| compound | system | functional | remark | preferred charge state for a Fermi level at the valence band top of amorphous La$_2$O$_3$ [e] | charge state of lowest formation energy at the conduction band minimum of amorphous La$_2$O$_3$ [e] |
|---|---|---|---|---|---|
| O vacancy near the amorphous La$_2$O$_3$/amorphous SiO$_2$ interface | z = 4.9 Å into a-La$_2$O$_3$ (z = 0 at interface 1), bonding neighbors: 4 La | HSE06 | one site in one model; shallow levels aren't counted; includes a wider rearrangement of the stack; the carrier is trapped on other atoms nearby; a lower structure may be missing | 2 | -2 |